compound	symmetry	method	calculated smallest direct gap [eV]	hole mass (harmonic mean over directions) [m_e]	shear modulus (Hill average) [GPa]	Young's modulus (Hill average) [GPa]	Poisson's ratio (Hill average)	longitudinal speed of sound in a polycrystal [km/s]
PbThNa2SeS3	#6	HSE	2.597	0.743	21.87	55.07	0.259	3.566